LaCN2F (No. 63), substitutional P impurity at the N site, 1 in 20 by DFT-HSE06 => substitution energy E_sub 3.00 eV
Ni5Ta (No. 12) by PET-OMat-S (machine-learned potential) => formation enthalpy -0.23 eV atom⁻¹
Sb2S3, neutral Sb vacancy (site 2 of 2) in a sheet, 30-atom cell by DFT-r2SCAN => work function φ 5.65 eV
SiS2 (No. 14), substitutional Sb impurity at the Si site, 1 in 12 by DFT (LDA) => net magnetic moment of the simulation cell (spin only) 1 μB, maximum local spin moment 0.282 μB
CrRbSe2 (No. 166), neutral interstitial Rb, 28-atom cell by PBEsol+DMFT => largest persistent d-electron local moment in the paramagnet 3.471 μB, maximum equal-time d-shell moment 3.641 μB
Li2NiO3 (C2/m), (010) surface, 8.4 Å film by DFT-r2SCAN (remark: doubtful) => electron affinity χ 5.74 eV
AuO(110) slab (No. 88), 4.8 Å film by WC => work function φ 6.27 eV
Al4In3As7 (No. 8), neutral missing As atom (site 4 of 7), 42-atom cell, from the pure elements by DFT (LDA) (remark: doubtful: it includes the strain energy of another functional's geometry) => defect formation enthalpy ΔHf 3.70 eV
Sc4SbTe3 (Cmmm), Sn substituting for Sb, 1 in 4 by DFT-PBEsol => substitution energy E_sub 0.56 eV
IrNi3CuAl5 (P4mm), (110) surface, 8.2 Å film by DFT (LDA) => calculated VBM–CBM gap 0.00 eV
Mo3TiS7Se (No. 6), neutral missing S atom (site 7 of 7), 24-atom cell by HSE06+D3(BJ) => D(E) averaged from about 0.4 eV below to about 0.4 eV above EF 0.223 states/eV per atom
ZnMgS2 (No. 33), neutral missing S atom (site 2 of 2), 32-atom cell, from the pure elements by r2SCAN+D3(BJ) => defect formation enthalpy ΔHf 4.53 eV